Simulation summary

formula  symmetry  system  functional  remark  result
Ga2PAs  Cm  (001) in-plane biaxial strain of +3%  GGA-PBE  -  E(ε) − E(0) 15.69 meV per atom; mean in-plane stress σ∥ (positive = tensile) 3.719 GPa
A15 PbV3  Pm-3n  -  r²SCAN  -  DOS within ~0.2 eV of EF 1.172 states/eV per atom
NiPtCoMn  Pmmm  (001) in-plane biaxial strain of +4.5%  GGA-PBE  -  atomic volume 13 A^3/atom
Sn5MgO6  P4mm  -  r2SCAN+D3(BJ)  -  mh* (harmonic average over directions) 1.238 m_e
Zr4Hf3N7  C2/m  +2% biaxial strain in the (001) plane  r²SCAN  -  DOS within ~0.4 eV of EF 0.291 states/eV per atom; E(ε) − E(0) 14.30 meV per atom; mean in-plane stress σ∥ (positive = tensile) 9.626 GPa
Ge2AlTaO6  P4/mmm  -  GGA-PBEsol  doubtful  mh* (harmonic average over directions) 0.438 m_e
Zn3Mg2O5  C2/m  +3% [010]/[100] shear strain  PET-OMAD-S (machine-learned potential)  -  E(ε) − E(0) 3.034 meV per atom; shear stress 3.372 GPa
AgCuAs2S2  Pmn21  -  PET-OMat-S (machine-learned potential)  -  enthalpy of formation -0.1 eV/atom